DFT results

With PBEsol+D3(BJ), we obtain for a (101)-oriented surface of tetragonal CuAlSe2 (space group P4_2/m, tetragonal) (12.5 Å thick layer) (remark: doubtful: it includes the strain energy of another functional's geometry) a surface energy of 0.58 J/m². Calculations on a (100)-oriented surface of tetragonal NbMoN (space group P4/nmm, tetragonal) (12.3 Å thick layer) with optB88-vdW (remark: doubtful: it includes the strain energy of another functional's geometry) yield a surface energy of 3.26 J/m². With r2SCAN, we obtain for a (010)-oriented surface of monoclinic BaCF (space group C2/m, monoclinic) (10.8 Å thick layer) (remark: doubtful: the cell isn't fully relaxed) a surface energy of 0.57 J/m². With HSE06, we obtain for the (110) surface of Ir2Co (space group I4/mmm) (9.4 Å film) (remark: doubtful: it includes the strain energy of another functional's geometry) a surface energy of 2.83 J/m². Calculations on the (001) surface of CsLiCl2 (space group P4/nmm) (9.4 Å film) with MS2 (remark: doubtful: it includes the strain energy of another functional's geometry) yield a surface energy of 0.09 J/m². Calculations on a (100)-oriented surface of monoclinic TlHfS2F (space group P2_1/m, monoclinic) (15.0 Å thick layer) with SevenNet-0 (machine-learned potential) yield a surface energy of 0.10 J/m². With AM05, we obtain for the (11-20) surface of Hg2Zn3Se3Te2 (space group R3m) (4.2 Å film) (remark: doubtful: it includes the strain energy of another functional's geometry) a surface energy of 0.21 J/m². Calculations on a (110)-oriented surface of tetragonal MgZr2Pt (space group P4mm, tetragonal) (9.4 Å thick layer) with EAM (force field) yield a surface energy of 1.41 J/m².